Calculated properties

When one triplet O2 molecule in densified SiO₂ glass (most stable location in one simulation box, center-to-nearest-atom distance in undisturbed glass: 2.57 Å, shortest O···O contact: 2.79 Å) is calculated with PBE0-D3(BJ) on r2SCAN+rVV10 geometries (remark: not checked against measurements; the glass is a bond-switching model; the search can miss sites where the gas takes an electron or reacts), the solution energy (from the free gas, negative if bound) is 0.03 eV.